{"compound": "Pd2InGa", "space_group": "P21", "method": "r2SCAN", "ρ × λ (worst axis) [×10⁻¹⁶ Ω m²]": 16.6}
{"compound": "orthorhombic Ru2NiSc6", "space_group": "#69", "method": "r2SCAN", "ρ × λ (worst axis) [×10⁻¹⁶ Ω m²]": 79.6, "spin polarisation of the current [%]": 55}
{"compound": "monoclinic CrTiSi4", "space_group": "#3", "method": "r2SCAN", "ρ × λ (worst axis) [×10⁻¹⁶ Ω m²]": 78.5}
{"compound": "orthorhombic CuPtIrZr", "space_group": "#47", "method": "r2SCAN", "ρ × λ (worst axis) [×10⁻¹⁶ Ω m²]": 32.0}
{"compound": "monoclinic Pd5B2", "space_group": "#15", "method": "r2SCAN", "ρ × λ (worst axis) [×10⁻¹⁶ Ω m²]": 18.9}
{"compound": "orthorhombic Al3Pd2La", "space_group": "#63", "method": "r2SCAN", "ρ × λ (worst axis) [×10⁻¹⁶ Ω m²]": 22.8}
{"compound": "tetragonal Al9Pt2Ba", "space_group": "#141", "method": "r2SCAN", "ρ × λ (worst axis) [×10⁻¹⁶ Ω m²]": 37.8}
{"compound": "monoclinic RuZrSc", "space_group": "#12", "method": "r2SCAN", "ρ × λ (worst axis) [×10⁻¹⁶ Ω m²]": 18.0}